Crystal & Symmetry & System & Method & Result \\
\hline
BaCaMn2O5 & P4/mmm & temperature: 300 K & r²SCAN+U & lattice thermal conductivity within one 100 nm grain (a) 7.5 W/(m K); lattice thermal conductivity within one 100 nm grain (b) 7.5 W/(m K); lattice thermal conductivity within one 100 nm grain (c) 3.4 W/(m K) \\
Mg6Sn2Ge & Immm & temperature: 300 K & DFT-r2SCAN & lattice thermal conductivity (a) 5.6 W/(m K); lattice thermal conductivity (b) 5.3 W/(m K); lattice thermal conductivity (c) 5.0 W/(m K) \\
BaAg2O2 & I41/amd & - & DFT-r2SCAN & rms displacement along one axis at 0 K (Ag) 0.047 Å; rms displacement along one axis at 0 K (Ba) 0.041 Å; rms displacement along one axis at 0 K (O) 0.069 Å \\
BaP8 & P-1 & electrons & HSE06 + spin-orbit coupling & Seebeck coefficient at 900 K (doping 1e+18 per cm³) -678 μV/K; Seebeck coefficient at 900 K (doping 1e+19 per cm³) -481 μV/K; Seebeck coefficient at 900 K (doping 1e+20 per cm³) -287 μV/K; Seebeck coefficient at 900 K (doping 1e+21 per cm³) -119 μV/K \\